DFT results

Task: estimate the r²SCAN result for K2S4Zn3 (Ibam).
Answer: heat of formation -1.15 eV per atom

Q: What does r²SCAN give for the (201) surface of TiFe2Co5 (Pbam)?
A: The E_surf is 2.50 J m⁻².

Task: estimate the HSE06 result for Al2Ga4O9 (P-3c1).
Answer: calculated direct band gap 5.70 eV

Q: What does r²SCAN give for a (3 1 0)-oriented surface of Ag4In3Li2 (C2/m)?
A: The electron work function is 4.13 eV.

Q: What does r2SCAN, against HSE06's band edges give for the point defect Sb_Si in BeMgP4Si2 (I-4)?
A: The EC − ED is 0.31 eV, the deepest defect level measured from the nearest band edge is 0.31 eV, the photon energy ħω_max at the maximum of the defect emission band is 1.41 eV and the defect capture barrier Eb (classical) is 1.98 eV.

Task: estimate the r²SCAN result for Sb2ScZr3 (I4mm).
Answer: elongation of the equilibrium crystal shape 1, flatness of the equilibrium crystal shape 1.16, surface energy weighted by Wulff facet area fractions 1.27 J m⁻², ΔEf (5 nm particle) -0.555 eV per atom and Wulff crystal sphericity 0.92

Q: What does r²SCAN give for CaNi2Sn (P6_3/mmc)?
A: The heat of formation is -0.33 eV per atom.

Q: What does r2SCAN, harmonic give for GaNbSi (Cmcm)?
A: The minimum optical phonon frequency at q = 0 (r2SCAN, imaginary given as negative) is 117 1/cm, the r2SCAN frequency of the highest-lying Γ phonon before the LO-TO correction is 447 1/cm, the lowest r2SCAN phonon frequency at zone-boundary points q = G/2 (negative if imaginary) is 79 1/cm, the r²SCAN minimum phonon frequency (negative if imaginary, otherwise set to 0) is 0 1/cm, the maximum phonon energy ħω_max (r²SCAN) is 459 1/cm and the r²SCAN mean phonon frequency is 231 1/cm.